Calculated properties

Zr<sub>2</sub>Zn<sub>3</sub> intermetallic in P4/mbm, tetragonal; DFT-PBEsol; density of states within about 0.2 eV of the Fermi level 0.387 states/eV per atom
Mg5Ga2 in C2/c, (001) surface, 11.3 Å film; hybrid DFT (HSE06); density of states within about 0.2 eV of the Fermi level 0.331 states/eV per atom
fcc Ir in Fm-3m, cubic, (3 1 1) facet, 10.4 Å film; HSE03; density of states within about 0.2 eV of the Fermi level 0.880 states/eV per atom
TiNb intermetallic in P4/nmm, tetragonal, (0 0 1) facet, 19.3 Å film; r2SCAN+rVV10; density of states within about 0.2 eV of the Fermi level 1.444 states/eV per atom
osmium boride Os<sub>2</sub>B<sub>3</sub> in P6<sub>3</sub>/mmc, hexagonal, (10-10) facet, 7.6 Å film; r2SCAN+SOC; density of states within about 0.2 eV of the Fermi level 0.316 states/eV per atom
Ag<sub>4</sub>Al<sub>3</sub> intermetallic in R-3m, rhombohedral, (11-20) facet, 7.2 Å film; DFT (LDA); density of states within about 0.2 eV of the Fermi level 0.323 states/eV per atom
Pd<sub>8</sub>SbSe<sub>2</sub> in C2/m, monoclinic, (1 0 0) facet, 20.9 Å film; r2SCAN+SOC; density of states within about 0.2 eV of the Fermi level 0.449 states/eV per atom
Ca<sub>2</sub>MgPd<sub>2</sub> intermetallic in Immm, orthorhombic; DFT (LDA); density of states within about 0.2 eV of the Fermi level 0.426 states/eV per atom